DFT results

Formula; Space group; System; experiment; Method; Remark; Result
HfPtS4; P2/m, monoclinic; -; -; GGA-PBE; doubtful: it includes the strain energy of another functional's geometry; E_form -1.02 eV atom⁻¹
Ta5NbC6; C2/m, monoclinic; ε_[100] = +1.6%, uniaxial; -; GGA-PBEsol; -; "density of electronic states g(E) within roughly 0.4 eV on either side of the Fermi level 0.317 states/eV per atom; E(ε) − E(0) 3.975 meV/atom; applied uniaxial stress (σ > 0 for tension) 7.517 GPa"
PbSi2Ge3; Cm, monoclinic; -; -; GGA-PBE; -; density of electronic states g(E) within roughly 0.4 eV on either side of the Fermi level 0.117 states/eV per atom
InGaNAs; Cm, monoclinic; -; -; GGA-PBE; -; volume 19.4 Å³ per atom
Ba2MgCrO6; P4/mmm, tetragonal; -; -; r²SCAN; -; computed bandgap 0.00 eV
ZrPtS4; P2/m, monoclinic; -4.5% (100) biaxial strain, out-of-plane dimension fixed; -; PBE0@PBE; -; computed direct band gap 2.007 eV
Al4C2Ge; R3m, rhombohedral; -; -; PET-MAD-S 1.6 (machine-learned potential); -; "single-crystal elastic constant C11 191.3 GPa; single-crystal elastic constant C12 71.86 GPa; single-crystal elastic constant C13 60.00 GPa; single-crystal elastic constant C33 168.1 GPa; single-crystal elastic constant C44 -10.17 GPa"
MnFePd3Ni3; Amm2, orthorhombic; -1.5% isotropic strain within the (001) plane; -; PET-OMat-S (machine-learned potential); -; volume 12.9 Å³ per atom
CrPtTe4; P2/m; -; -; rev-vdW-DF2; -; E_form -0.24 eV atom⁻¹
WP2; C2/m, monoclinic; shear strain of +2.25% between the [010] and [001] directions; -; GGA-PBE; -; "density of electronic states g(E) within roughly 0.2 eV on either side of the Fermi level 0.302 states/eV per atom; E(ε) − E(0) 1.821 meV/atom; τ_shear 1.762 GPa"
MgMnO2; P4/mmm, tetragonal; -; -; PET-OMat-S (machine-learned potential); not the ground state; "single-crystal elastic constant C11 251.0 GPa; single-crystal elastic constant C12 123.7 GPa; single-crystal elastic constant C13 -29.01 GPa; single-crystal elastic constant C33 163.3 GPa; single-crystal elastic constant C44 -6.63 GPa"
Al2AsPO8; I-4; -1.2% biaxial strain in the (001) plane; -; GGA-PBEsol; -; "E(ε) − E(0) 0.815 meV/atom; mean in-plane normal stress in the tension-positive convention -0.387 GPa"
InAlPSb; Pmm2, orthorhombic; -; -; GW (G0W0@PBE); -; computed direct band gap 0.524 eV
MoSTe; -; 2D form, +2% uniaxial strain along the shortest lattice vector, other dimensions fixed; -; HSE06@PBE; -; computed direct band gap 1.743 eV
ordered In0.5Ga1.5O3; Pc, monoclinic; -; -; SevenNet-0+D3(BJ) (machine-learned potential); -; volume 10.3 Å³ per atom
L12 MnNi3; Pm-3m, cubic; -; saturation moment per atom 1.015 μB (ordered, annealed 3 weeks at 470 C, extrapolated to infinite field and 0 K, specific magnetization); SCAN; -; total magnetic moment per atom 1.39 μ_B/atom